Simulation summary

Task: estimate the rSCAN result for TiSi6C7 (R3m) (-0.75% uniaxial strain along [0001]).
Answer: electron effective mass 0.95 electron masses

Q: What does GGA-PBE give for the magnesium copper oxide MgCu2O4 (R3m)?
A: The density of states within about 0.4 eV of the Fermi level is 0.660 states/eV per atom, the spin polarisation near the Fermi level is 10.57 %, the largest spin moment on one atom is 0.299 μB and the energy relative to the I41/a structure is 62.47 meV/atom.